Computed values

atomic Rh adsorbed on Rh(211) by RPBE//rev-vdW-DF2 (remark: the same calculation in rev-vdW-DF2 missed its lab check) => formation energy relative to the Rh bulk phase 0.34 eV
interstitial C near the interface of SiO2 on the polar faces of 4H-SiC, 0.7 Å into the 4H-SiC from interface 2, the C face, (000-1), of 4H-SiC against SiO2, bonded to 1 C + 3 Si at charge +2, bonded to 1 C + 1 H + 2 Si at charge -2, Fermi level at the VBM of 4H-SiC, against graphite by DFT-HSE06 (remark: one site in one model; not checked against measurements) => formation energy (q = +2) 2.33 eV, formation energy (q = +1) 2.86 eV, formation energy (q = 0) 4.05 eV
CH3C(C)CHC(C)CH3 adsorbed on Ru(0001) precovered with 2.0 CN per nm², 1.02 nm² cell by RPBE//rev-vdW-DF2 (remark: the same calculation in rev-vdW-DF2 missed its lab check on clean surfaces) => formation energy relative to CH<sub>4</sub>(g) and H<sub>2</sub>(g) 7.27 eV, shift in adsorption energy vs. the clean surface (positive if weaker) 0.13 eV
adsorbed CH<sub>2</sub>N on the Si termination of C49-TiSi<sub>2</sub>(021) (indexed with a < c < b) by rev-vdW-DF2 (remark: this method missed its lab check) => ΔE<sub>f</sub> (vs. CH<sub>4</sub>(g), NH<sub>3</sub>(g), H<sub>2</sub>(g)) 0.62 eV